Calculated properties

CrVS4 in P2/m, -1% (001) biaxial strain; PBE+D3(BJ); electronic DOS in a window of about ±0.2 eV centered on the Fermi energy: 0.542 states/eV per atom; spin polarisation near the Fermi level: -6.46 %; largest atomic spin magnetic moment: 1.850 μB; ΔE vs. the undeformed cell: 1.607 meV/atom; average in-plane stress (tensile positive): -1.584 GPa
rutile WO2; r²SCAN; electronic DOS in a window of about ±0.2 eV centered on the Fermi energy: 0.290 states/eV per atom
TiMoRe2 in Fm-3m; SCAN; electronic DOS in a window of about ±0.2 eV centered on the Fermi energy: 0.289 states/eV per atom; mean carrier speed at the Fermi energy: 4.536 10⁵ m/s
HfNi2Si2 in I4/mmm; LDA; electronic DOS in a window of about ±0.2 eV centered on the Fermi energy: 0.524 states/eV per atom
Sc5N3P2 in R-3m; PBE; electronic DOS in a window of about ±0.2 eV centered on the Fermi energy: 0.247 states/eV per atom
TaSiC2 in P6_3mc, +0.75% (0001) biaxial strain; PBEsol; electronic DOS in a window of about ±0.2 eV centered on the Fermi energy: 0.349 states/eV per atom; ΔE vs. the undeformed cell: 1.382 meV/atom; average in-plane stress (tensile positive): 3.099 GPa
Sb3GaAs4 in P3m1, at p = 1 GPa; PBEsol; electronic DOS in a window of about ±0.2 eV centered on the Fermi energy: 0.329 states/eV per atom
TiS2 in P-3m1; LDA; electronic DOS in a window of about ±0.2 eV centered on the Fermi energy: 0.209 states/eV per atom; mean carrier speed at the Fermi energy: 3.545 10⁵ m/s